Computed values

- atomic P on the ferromagnetic Ni(111) surface, 2.1 P atoms/nm², most stable site: rev-vdW-DF2 vibrational frequency of P in the fixed host (lowest of three modes) 211 cm⁻¹, vibrational frequency of P in the fixed host (middle of three modes) 213 cm⁻¹, vibrational frequency of P in the fixed host (highest of three modes) 370 cm⁻¹
- SiCl4* → SiCl3* + Cl* on the Si-terminated NbSi2(10-12) surface with 3.3 N(CH3)2/nm² preadsorbed, 1.53 nm² cell: optB88-vdW//rev-vdW-DF2 (remark: the same calculation in rev-vdW-DF2 missed its lab check on clean surfaces' barriers; the search may have missed a lower arrangement of the layer) activation barrier from the adsorbed reactant 0.90 eV, energy of the transition state relative to the gas-phase reactant 0.27 eV, energy of the transition state less that on the clean surface, both relative to the gas 0.29 eV
- B-doped silica glass with B/Si = 4/15 (simulated as Si30B8O72), reaction Si-O + NH3 → Si-NH2 + H-O of one molecule with one Si-O bond, at one 1.61 Å bond picked as typical, with the attacked Si bonded to 4 O, and the leaving O to 2 Si at an angle of 148° to the bond: PBE0-D3(BJ) on r2SCAN+rVV10 geometries (remark: not checked against measurements; the glass is a bond-switching model) energy of the molecule beside the bond before it reacts (relative to the free gas and the empty glass) -0.42 eV
- a 3-atom Cu cluster on Si(111), with one CH3 on each top Si atom, lowest form found, unreacted with the surface: rev-vdW-DF2 (remark: the same calculation in r2SCAN+rVV10 missed its lab check; an atom lies within the surface; may include a change of the surface itself; the lowest form lies wholly beneath the top layer; a much lower form may have been missed; rests on an intact structure that is metastable against reacting with the surface; the flat form may be barely stable, or a saddle; the flat form isn't level) binding energy per atom against isolated adatoms (positive if bound) 0.11 eV, energy to detach one atom as an isolated adatom 0.26 eV
- F interstitial in amorphous Ga-Zn-O (Ga:Zn = 2:1), at a site where it rests at charge -1 as a fluoride ion, with F bonded to Ga at 2.05 Å, Zn at 2.05 Å, Fermi level at the conduction band minimum, against ½F2: HSE06 (relaxed in HSE06) (remark: a learned potential made the glass; not checked against measurements; one site in one model; includes a lasting rearrangement of the glass) formation energy (charge -1) -4.09 eV
- O(2×2)/Ru(0001) surface with hcp-site O at 1/4 ML coverage, I atom (bonded to Si) of intact adsorbed SiI4, coverage 0.99 per nm²: PBEsol ΔSCF on r2SCAN+rVV10 geometries (remark: its lab check passed, but had no case like this; at best metastable, as a reacted form is lower; a charge-transfer final state, so the main line may lie higher) core-level I 3d5/2 binding energy (from the Fermi level, calibrated to one measured line) 619.27 eV
- RhSi [Pnma], random distribution of Rh on the Si sublattice, 12.0 per 100 lattice sites, or 24% of the Si sites: DFT (PBEsol) (remark: the lattice partly rebuilt itself on relaxing; a cell changed shape, which a film might not allow; not fully relaxed) density 9.15 g/cm³, volume change from the perfect crystal with as many sites (uncertain by 0.5 points or more) 0.0 %
- the aqueous cleavage of the Ga-O bond of Ga(OH)2(H2O)-OSn(OH)3 (a cluster model of an oxide of In, Ga, Zn or Sn, such as IGZO or ITO) by HF, 3 further explicit waters, etchant at 1 mol/L, a path on which the metal first binds the new group: r2SCAN-D4/SMD//B3LYP-D4 (remark: this method missed its lab check; the metal has fewer neighbors than in many solids, so may react far more easily than its film; the metal may hold too few waters; ωB97M-V's barriers on metals are below measured ones; forms with a further bridge, which can be much lower, were left out) Gibbs energy barrier at 25 °C (largest rise from the reactants or any minimum reached first) 32.9 kJ/mol, log10 of the Eyring rate per bond in s⁻¹ (25 °C, 1 mol/L of etchant) 7.0
- an extra Ir atom in hydrogenated amorphous carbon (a-C:H) with 36% H, charge 0, mean over cells: r2SCAN meta-GGA (remark: not checked against measurements; the glass is a bond-switching model; charge or spin leaves the guest in some cells; a saddle is unconfirmed; a lower path may be missing) barrier to migrate 10 Å from its lowest site 3.40 eV
- bare W(110), ordered monolayer of the thiol C18H38S (R-SH → RS* + ½ H2, R = octadecyl): BEEF-vdW on rev-vdW-DF2 geometries (remark: not checked against measurements; a small difference, which magnifies errors) reaction energy per added molecule (on going from 3.54 to 4.04 per nm², negative if favourable) -3.0 eV, reaction energy per added molecule (on going from 4.04 to 4.72 per nm², negative if favourable) -3.3 eV
- Br-doped wurtzite CdS (P6₃mc) with Br on 2.78% of the S sites (5.5×10²⁰ cm⁻³), periodic array of neutral dopants, at the undoped r2SCAN+rVV10 lattice, no spin-orbit coupling: r2SCAN meta-GGA (remark: not checked against measurements) Fermi level above the conduction band edge (undoped host with as many electrons in rigid bands) 0.946 eV, density of states at the Fermi level (undoped host with as many electrons in rigid bands) 1.3e+21 per eV per cm³
- m-ZrO2, Ga–Si defect pair (Ga_Zr–Si_Zr), charge -1, atom: Ga with 6 O at 1.92 to 2.09 Å, part of the defect: PBEsol ΔSCF on r2SCAN geometries (remark: such values missed their lab check, which had only other elements) core-level Ga 2p binding-energy shift (relative to Ga on Zr's site at charge -1) -0.07 eV
- stibnite Sb2S3, La atom occupying a Sb lattice site (La_Sb), on the 4c site with 6 S neighbours at a mean 2.84 Å, in the growth that favours it most, with chemical potentials relative to the elements of -5.53 eV for La and 0 eV for Sb: r2SCAN+rVV10 with HSE06 band edges (remark: a lower state may be missing; not checked against measurements) formation energy with Fermi level at valence band top (charge +2) -0.60 eV, formation energy with Fermi level at valence band top (charge 0) 0.20 eV, formation energy with Fermi level at valence band top (charge -2) 3.40 eV, formation energy with Fermi level in mid gap 0.20 eV
- P at the Σ5 (001) twist boundary in face-centred cubic Ir, substituting for Ir 0.9 Å from the boundary plane, one solute atom per 0.74 nm²: r2SCAN meta-GGA (remark: this method missed its lab check) segregation energy from a substitutional site in bulk Ir (negative if bound) -1.62 eV
- amorphous In-Ga-Zn oxide (In:Ga:Zn = 1:1:4), O atom (neighbours Ga at 1.84 Å (which has 3 O), Ga at 1.86 Å (4 O), Zn at 2.02 Å (4 O); 2.68 Å from the defect) at an O vacancy holding one H (charge 0; as H on metal; the missing O was bonded to 2 Ga and 2 Zn; nearest metals Ga at 1.8 Å, Zn at 1.8 Å, Zn at 2.5 Å, Ga at 2.6 Å and Zn at 3.3 Å): HSE06 on r2SCAN geometries (remark: a learned potential made the glass; it may ionize in a larger cell; this form is never the stable one in HSE06) net s spin on the atom (in its PAW sphere) 0.007 electrons, net p spin on the atom (in its PAW sphere) 0.060 electrons
- LuCu2 [Imma], (001) top surface, current along [100], single crystal with fully diffuse surfaces: r2SCAN + a Boltzmann size-effect model (remark: not checked against measurements; its bulk resistivity comes from a calculation that missed its lab check) square-wire resistivity at 295 K (5 nm wide) 22.8 μΩ cm, square-wire resistivity at 295 K (10 nm wide) 17.7 μΩ cm, square-wire resistivity at 295 K (20 nm wide) 15.2 μΩ cm
- amorphous mixed oxide of indium, gallium and zinc in the atomic proportions 3:2:1, In atom (bonded to 5 O at 2.08 to 2.23 Å), defect-free, quenched sample 5: r2SCAN meta-GGA (remark: such values missed their lab check, which had only other elements; a learned potential made the glass; the sign means little, as η is near 1) quadrupole coupling C_Q of ¹¹⁵In 223 MHz, field-gradient asymmetry η 0.96
- amorphous SiO2 surface model (OH coverage = 4.1 nm⁻²), band of the bend of OH bonded to Si (the higher in wavenumber of 2 such; one mode per cell) at the reacting site after the step O-H* + Si(nPr)(OMe)3 → O-Si(OMe)3* + C3H8, 1.5 nm² cell: DFT (PBEsol) (remark: not checked against measurements; one small patch, and a learned potential made the glass; the product may have lower forms) infrared intensity (per cell, field normal to the surface) 26 km/mol
- reactant-complex minimum on the gas-phase potential energy surface for the oxidative addition Ru(CO)3 + SiHCl3 → RuH(SiCl3)(CO)3, singlet: ωB97M-V//ωB97X-D3(BJ) (ωB97X-V for some structures) (remark: not checked against measurements) enthalpy at 298 K relative to the separated reactants -72.2 kJ/mol
- AlN, Hf–Li defect pair (Hf_Al–Li_Al), charge 0, spin 1/2, about C1 symmetry, nucleus: Hf with 5 N at 1.97 to 2.81 Å, part of the defect, 4.45 Å from the atom with the most spin: DD-PBE0 on HSE06 geometries net spin on the atom (in its Voronoi cell) 0.001 electrons
- the gas-phase oxygen transfer MoBr4 + N2O → MoOBr4 + N2: ωB97X-D3(BJ) Mo-O distance (new bond in the first product) 1.63 Å, Mo-O Mayer bond order (new bond in the first product) 2.16, Hirshfeld charge on the Mo in the first product 0.72 e
- Nb at Hf's lattice site in an m-HfO2(010) stack between TiN(001) electrodes, excess O 7.5 nm⁻², 3.0 Å from the electrode's outer plane at interface 1, at a site bonded to 7 O, 9.4×10¹³ per cm²: HSE06 hybrid DFT (remark: one site in one model; only its sign was checked against measurements) shift of the electron barrier (positive if the effective work function rises) -0.12 eV
- bare MgO(100), ordered monolayer of the amine C4H11N (R-NH2 → RNH2*, R = butyl), 3.79 molecules per nm², 1 per cell: rev-vdW-DF2 (remark: this kind of calculation missed its lab check; such changes were mostly too negative) change in work function on coating (the step in the vacuum level, with no band bending) -1.57 eV
- amorphous In2O3, In atom (bonded to 5 O at 2.09 to 2.16 Å), defect-free, quenched sample 7: HSE06 on r2SCAN geometries (remark: such values missed their lab check, which had only other elements; a learned potential made the glass) quadrupole coupling C_Q of ¹¹⁵In 299 MHz